* BiNaF4 (P4/mmm, #123), neutral fluorine-site vacancy (V_F): DFT (r2SCAN) vacancy formation energy of the most electronegative element 5.20 eV, vacancy-induced change in total magnetic moment 1 Bohr magnetons